Calculated properties

With DD-RSH-CAM, we obtain for Ge on P's site in GaAl3P4 [P-43m] (an ordered alloy) a nearest-neighbor Ge-Al distance (charge state +1) of 2.48 Å, a Ge dopant offset from the lattice site at q = +1 of 0.07 Å, a nearest-neighbor Ge-Ga distance (charge state 0) of 2.41 Å and a Ge dopant offset from the lattice site at q = 0 of 0.09 Å.